Computed values

monoclinic NaAgZn2In2S6 [No. 6] by r²SCAN -> CBM effective mass 0.20 mₑ
trigonal SrCa2O3 [No. 164] by LDA (VWN) -> CBM effective mass 0.54 mₑ
orthorhombic CsRb3Pd2H4 [No. 38] by r²SCAN -> CBM effective mass 0.37 mₑ
orthorhombic BaSnO2 [No. 59] by PBEsol (remark: doubtful) -> CBM effective mass 0.95 mₑ
monoclinic Cd3ZnS3Se [No. 8] by HLE16 -> CBM effective mass 0.24 mₑ
PbZrO3 [R-3] by PBEsol (remark: doubtful: it relaxed to a cell whose proportions differ from the given one's by over 8%) -> CBM effective mass 0.95 mₑ
monoclinic Pb3O4 [No. 14] by rev-vdW-DF2 -> CBM effective mass 1.19 mₑ
orthorhombic Ba2MgP2 [No. 36] by WC -> CBM effective mass 0.42 mₑ
monoclinic AgBO2 [No. 15] by r²SCAN+rVV10 -> CBM effective mass 0.66 mₑ
monoclinic CsCdInP2 [No. 12] by TASK -> CBM effective mass 0.35 mₑ
monoclinic Ba2Sr2PbGeS8 [No. 6] by mBJ (remark: doubtful) -> CBM effective mass 0.98 mₑ
monoclinic Pb4Sn4Te5Se3 [No. 8] by r²SCAN+rVV10 -> CBM effective mass 0.22 mₑ